RPBE on rescaled PBEsol geometries run on ruthenium aluminide (Pm-3m), step along [011] on the Al-terminated (100) surface, unreconstructed, one layer high (remark: the same calculation in r2SCAN+rVV10 missed its lab check) finished: isolated-ledge energy per unit length extrapolated from vicinal surfaces with 4.2–12.6 Å wide terraces = 268.9 meV/Å